DFT results

[MACE-MPA-0 (machine-learned potential)] Sc2AsSe (R-3m, no. 166): formation energy = -1.54 eV/atom
[MACE-MPA-0 (machine-learned potential)] LaScNi2 (Amm2, no. 38): volume = 19.8 Å³ per atom